DFT results

compound	space group	system	method	remark	result	measured
AuPtTi	P4/nmm	-	HSE06	-	density of states within about 0.2 eV of the Fermi energy 0.282 states/eV per atom	-
MoAs2	C2/m	+4.5% shear strain between [001] and [010]	HSE06	-	density of states within about 0.2 eV of the Fermi energy 0.155 states/eV per atom; total energy per atom referenced to zero strain 7.212 meV per atom; τ_shear 3.045 GPa	-
MnF3	Pm-3m	-	r2SCAN+rVV10	-	density of states within about 0.2 eV of the Fermi energy 0.131 states/eV per atom; spin polarization around the Fermi energy 100 %; maximum spin magnetic moment on a single atom 3.566 Bohr magnetons	MnF3 (monoclinic, C2/c): ordered moment 4 μB (for Mn, 4.2 K)
Sr2IrZn	R3m	-	MS1	-	density of states within about 0.2 eV of the Fermi energy 0.705 states/eV per atom	-
Al5Ir3	P2/m	-	r2SCAN	-	density of states within about 0.2 eV of the Fermi energy 0.259 states/eV per atom	-
Ga3AlP2Sb2	P3m1	-1% uniaxial strain along [11-20]	LDA	-	density of states within about 0.2 eV of the Fermi energy 0.044 states/eV per atom	-
SnIn2AgAu2	P-4m2	biaxially strained by -2.25% in the (001) plane	WC	-	density of states within about 0.2 eV of the Fermi energy 0.328 states/eV per atom	-
cubic lutetium dihydride	-	+4.5% [001]/[110] shear strain	PBEsol	-	density of states within about 0.2 eV of the Fermi energy 0.193 states/eV per atom; average v_F 7.173 10⁵ m/s; isotropically averaged Drude plasma energy 5.125 eV; (ρλ)_avg over directions 13.73 10⁻¹⁶ Ω m²; total energy per atom referenced to zero strain 5.060 meV per atom; τ_shear 3.566 GPa	-
MoTi3	P4/nmm	-	HSE12+SOC	doubtful	density of states within about 0.2 eV of the Fermi energy 0.946 states/eV per atom	-
Al3CuRu2	Pm	in the Ag2CuAl3 lattice	PBEsol	-	density of states within about 0.2 eV of the Fermi energy 0.809 states/eV per atom; isotropically averaged Drude plasma energy 2.832 eV; (ρλ)_avg over directions 15.34 10⁻¹⁶ Ω m²	-
Hf3N	R-3c	-	WC	-	density of states within about 0.2 eV of the Fermi energy 0.711 states/eV per atom	-
SnGaCa2	P4/mmm	-	HSE12s	-	density of states within about 0.2 eV of the Fermi energy 0.318 states/eV per atom; average v_F 9.878 10⁵ m/s	-
SnNi6W	P4/mmm	-	rVV10	-	density of states within about 0.2 eV of the Fermi energy 1.033 states/eV per atom	-
rock-salt indium(II) selenide	Fm-3m	-	LDA	-	density of states within about 0.2 eV of the Fermi energy 0.469 states/eV per atom; average v_F 8.984 10⁵ m/s	-
Pd3Pt	Cmmm	-	LDA (VWN)	-	density of states within about 0.2 eV of the Fermi energy 2.059 states/eV per atom; average v_F 2.660 10⁵ m/s	-
LiTi	P4/nmm	-	r2SCAN+D3(BJ)-ATM	doubtful	density of states within about 0.2 eV of the Fermi energy 0.763 states/eV per atom; average v_F 2.534 10⁵ m/s	-